DFT results

La₁₅LuO₇₂Si₂₄ (P1) | HSE06 hybrid DFT | theoretical fundamental gap including spin–orbit effects: 6.12 eV
alpha-Ga2O3 (R-3c) | HSE06 with spin-orbit coupling where it matters, at 300 K | HSE06 electron DOS mass: 0.26 m₀
Ba₂PdCu intermetallic (R3m) | r2SCAN meta-GGA | average volume per atom: 37.1 Å3/atom
Sr₇Au₅ intermetallic (C2/m) | r2SCAN meta-GGA | crystallographic density D_x: 6.32 g/cm3 | cohesive energy E_c: 3.15 eV/atom | electronic density of states at the Fermi level N(E_F): 0.51 per eV per atom
BiGe₂Sr₂ (Cmmm) | r2SCAN meta-GGA | E_f: -0.70 eV/atom
YRh₃As₂ (yttrium rhodium arsenide) (C2/m) | r2SCAN meta-GGA | net magnetic moment μ: 0.00 μ_B/atom
LaSe₂ (lanthanum selenide) (P2₁/c), (112̄) slab | r2SCAN+rVV10 | γ_surf: 0.76 J m-2
MoZn₃ intermetallic (Pm3̄m) | r2SCAN meta-GGA | crystallographic density D_x: 8.66 g/cm3 | formation energy ΔE_cp relative to the most competing phases: -42 meV per atom | cohesive energy E_c: 2.59 eV/atom | electronic density of states at the Fermi level N(E_F): 0.21 per eV per atom
Pr₃Si₂ (praseodymium silicide) (P4/mbm), (111) slab | r2SCAN meta-GGA | γ_surf: 1.08 J m-2
Sr₃Pt intermetallic (P6₃22) | r2SCAN meta-GGA | elongation of the equilibrium crystal shape: 1.13 | flatness of the equilibrium crystal shape: 1 | percentage area of the main crystallographic form in the equilibrium habit: 26 % | weighted surface energy of the Wulff shape: 0.54 J m-2 | energy of formation for a particle 5 nanometres in size: -0.392 eV/atom | equilibrium morphology sphericity: 0.97
M-type GdO₄Ta, ion: O, by: vacancy, directions: 3 | HSE06 (on a learned potential's structures, which DFT didn't relax again where its forces were small, with any size correction from that potential's own relaxations, and in HSE06's lattice) (remark: here with no correction for the supercell's size) | activation energy for oxygen migration in all three dimensions by the vacancy mechanism, calculated with HSE06: 1.05 eV
Mo₁₁RuSi₂₄ (molybdenum ruthenium silicide) (P1), (101) slab | r2SCAN meta-GGA | γ_surf: 1.80 J m-2